Computed values

At the r2SCAN-D4//ωB97X-D3(BJ) level, the ligand redistribution InCl₃(g) + BBr₃(g) → InBrCl₂(g) + BBr₂Cl(g) (remark: not checked against measurements) shows a H(TS) − ΣH(isolated starting reactants) at 298 K for step 2 of 2 on the singlet path of -36.9 kJ/mol. According to r2SCAN-D4//ωB97X-D3(BJ), the gas-phase addition Nb((CH3)3CN)(N(CH3)2)3 + BH3 → NbH(BH2NC(CH3)3)(N(CH3)2)3 (remark: not checked against measurements; part of the path wasn't followed, so the barrier may be higher; a lower saddle may exist) has a H(TS) − ΣH(isolated starting reactants) at 298 K for step 2 of 2 on the singlet path of -98.1 kJ/mol.